hydroxylated α-Al2O3(0001), with 15.3 bridging OH per nm², surface Al atom (bonded to 5 O, and to N of the adsorbate; 0.9 Å below the adsorbate-free surface's top heavy atom) beside the adsorbed product of the step OH* + aniline → NHPh* + H2O, coverage 0.73 per nm² by r2SCAN ΔSCF on r2SCAN+rVV10 geometries (remark: the product may have lower forms) -> core-level Al 2p3/2 binding-energy shift (relative to the substrate's own line) -0.31 eV, initial-state part of the Al 2p3/2 shift (relative to the substrate's own line) -0.30 eV, final-state (screening) part of the Al 2p3/2 shift (relative to the substrate's own line) -0.01 eV
amorphous SiO2 with 4.1 OH per nm², Al atom (in C6H20AlN3; bonded to 3 N, and to O of the surface) of reacted Al(NMe2)3 (turned into C6H20AlN3 (with H2 from the slab, on O)), coverage 0.69 per nm² by HSE06 ΔSCF on r2SCAN+rVV10 geometries (remark: not checked against measurements; one small patch, and a learned potential made the glass; the surface is metastable, as it has a lower form; other products may be lower) -> core-level Al 2p3/2 binding-energy shift (relative to Al bonded to 3 N in gaseous Al(NMe2)3) 1.21 eV
bare RuAl(110), surface Al atom (bonded to 6 Ru and 3 Al, and to 2 C of the adsorbate; 0.3 Å below the adsorbate-free surface's top heavy atom) beside intact adsorbed NiCp2, coverage 1.00 per nm² by r2SCAN ΔSCF on r2SCAN+rVV10 geometries (remark: its lab check passed, but had no case like this; partly dissociated, with a bond stretched by over 18%) -> core-level Al 2p3/2 binding-energy shift (relative to the substrate's own line) 0.31 eV, initial-state part of the Al 2p3/2 shift (relative to the substrate's own line) 0.29 eV, final-state (screening) part of the Al 2p3/2 shift (relative to the substrate's own line) 0.02 eV
pristine NiAl(110), surface Al atom (bonded to 6 Ni and 4 Al, and to N of the adsorbate; 0.1 Å above the adsorbate-free surface's top heavy atom) beside intact adsorbed NO, coverage 1.08 per nm² by r2SCAN ΔSCF on r2SCAN+rVV10 geometries (remark: its lab check passed, but had no case like this) -> core-level Al 2p3/2 binding-energy shift (relative to the substrate's own line) 0.51 eV, initial-state part of the Al 2p3/2 shift (relative to the substrate's own line) 0.62 eV, final-state (screening) part of the Al 2p3/2 shift (relative to the substrate's own line) -0.11 eV
pristine AlN(101̄0), surface Al atom (bonded to 3 N, and to Cl of the adsorbate; level with the adsorbate-free surface's top heavy atom; Al-N 1.78 to 1.90 Å, Al-adsorbate Cl 2.36 Å; one of 2 alike) beside intact adsorbed HfCl4, coverage 1.08 per nm² by r2SCAN ΔSCF on r2SCAN+rVV10 geometries (remark: its lab check passed, but had no case like this) -> core-level Al 2p3/2 binding-energy shift (relative to the substrate's own line) 0.56 eV, initial-state part of the Al 2p3/2 shift (relative to the substrate's own line) 0.44 eV, final-state (screening) part of the Al 2p3/2 shift (relative to the substrate's own line) 0.12 eV
OH- and H-passivated Si(100)-2×1 (one of each per dimer, OH lining one side of the row and H the other), Al atom (bonded to 2 C and Cl, and to O of the surface) of intact adsorbed AlMe2Cl, coverage 0.85 per nm² by r2SCAN ΔSCF on r2SCAN+rVV10 geometries (remark: not checked against measurements) -> core-level Al 2p3/2 binding-energy shift (relative to Al bonded to 2 C and Cl in gaseous AlMe2Cl) -2.61 eV, initial-state part of the Al 2p3/2 shift (relative to Al bonded to 2 C and Cl in gaseous AlMe2Cl) -1.14 eV, final-state (screening) part of the Al 2p3/2 shift (relative to Al bonded to 2 C and Cl in gaseous AlMe2Cl) -1.47 eV
gaseous aluminium trifluoride (AlF3), Al atom (bonded to 3 F), isolated molecule by r2SCAN ΔSCF on r2SCAN+rVV10 geometries (remark: its lab check passed, but lacked some of these elements) -> core-level Al 2p3/2 binding-energy shift (relative to Al bonded to 3 Cl in gaseous AlCl3) 0.91 eV, initial-state part of the Al 2p3/2 shift (relative to Al bonded to 3 Cl in gaseous AlCl3) -0.66 eV, final-state (screening) part of the Al 2p3/2 shift (relative to Al bonded to 3 Cl in gaseous AlCl3) 1.57 eV
clean Mo(110) surface, Al atom (bonded to O and 2 C, and to 2 Mo of the surface) of intact adsorbed AlMe2(OiPr), coverage 0.89 per nm² by r2SCAN ΔSCF on r2SCAN+rVV10 geometries (remark: not checked against measurements; at best metastable, as a reacted form is lower) -> core-level Al 2p3/2 binding-energy shift (relative to Al bonded to O and 2 C in gaseous AlMe2(OiPr), after adding the adsorbate-free surface's work function) -2.07 eV, initial-state part of the Al 2p3/2 shift (relative to Al bonded to O and 2 C in gaseous AlMe2(OiPr), after adding the adsorbate-free surface's work function) 0.91 eV, final-state (screening) part of the Al 2p3/2 shift (relative to Al bonded to O and 2 C in gaseous AlMe2(OiPr), after adding the adsorbate-free surface's work function) -2.98 eV
clean Cu(111) surface, Al atom (bonded to 3 C, and to 3 Cu of the surface) of intact adsorbed AlEt3, coverage 1.14 per nm² by PBEsol ΔSCF on r2SCAN+rVV10 geometries (remark: not checked against measurements) -> core-level Al 2p3/2 binding-energy shift (relative to Al bonded to 3 C in gaseous AlEt3, after adding the adsorbate-free surface's work function) -1.71 eV
gaseous trimethylaluminium dimer (Al2Me6), Al atom (bonded to 4 C; one of 2 alike), isolated molecule by r2SCAN ΔSCF on r2SCAN+rVV10 geometries (remark: its lab check passed, but lacked some of these elements) -> core-level Al 2p3/2 binding-energy shift (relative to Al bonded to 3 Cl in gaseous AlCl3) -3.67 eV, initial-state part of the Al 2p3/2 shift (relative to Al bonded to 3 Cl in gaseous AlCl3) -3.30 eV, final-state (screening) part of the Al 2p3/2 shift (relative to Al bonded to 3 Cl in gaseous AlCl3) -0.37 eV
HfO₂(1̄11) (monoclinic, hydroxylated, 2.3 terminal OH nm⁻² + 2.3 bridging OH nm⁻²), Al atom (bonded to 3 Cl, and to 2 O of the surface) of intact adsorbed AlCl3, coverage 0.76 per nm² by PBEsol ΔSCF on r2SCAN+rVV10 geometries (remark: not checked against measurements) -> core-level Al 2p3/2 binding-energy shift (relative to Al bonded to 3 Cl in gaseous AlCl3) -3.08 eV